Calculated properties

fluorite-type PtAl2 in Fm-3m, at 300 K by r²SCAN → frequency at which the normalised accumulated lattice thermal conductivity reaches 50% 78 cm⁻¹, frequency at which the normalised accumulated lattice thermal conductivity reaches 90% 255 cm⁻¹
BeP$_2$ in No. 92, at 600 K by r²SCAN → frequency at which the normalised accumulated lattice thermal conductivity reaches 50% 92 cm⁻¹, frequency at which the normalised accumulated lattice thermal conductivity reaches 90% 164 cm⁻¹
Ni2ScSbO6 in R3, at 600 K by r2SCAN+U → frequency at which the normalised accumulated lattice thermal conductivity reaches 50% 75 cm⁻¹, frequency at which the normalised accumulated lattice thermal conductivity reaches 90% 163 cm⁻¹
CaYCuTeS$_2$ in No. 63, at 300 K by r²SCAN → frequency at which the normalised accumulated lattice thermal conductivity reaches 50% 46 cm⁻¹, frequency at which the normalised accumulated lattice thermal conductivity reaches 90% 112 cm⁻¹
Ba2AlSbO6 in Fm-3m, at 600 K by r²SCAN → frequency at which the normalised accumulated lattice thermal conductivity reaches 50% 79 cm⁻¹, frequency at which the normalised accumulated lattice thermal conductivity reaches 90% 311 cm⁻¹
CaFe3O5 in Cmcm, at 300 K by r2SCAN+U → frequency at which the normalised accumulated lattice thermal conductivity reaches 50% 90 cm⁻¹, frequency at which the normalised accumulated lattice thermal conductivity reaches 90% 256 cm⁻¹
CuMgP$_2$O$_7$ in No. 2, at 300 K by r²SCAN → frequency at which the normalised accumulated lattice thermal conductivity reaches 50% 69 cm⁻¹, frequency at which the normalised accumulated lattice thermal conductivity reaches 90% 225 cm⁻¹
DyVO$_4$ in No. 141, at 300 K by r²SCAN → frequency at which the normalised accumulated lattice thermal conductivity reaches 50% 65 cm⁻¹, frequency at which the normalised accumulated lattice thermal conductivity reaches 90% 167 cm⁻¹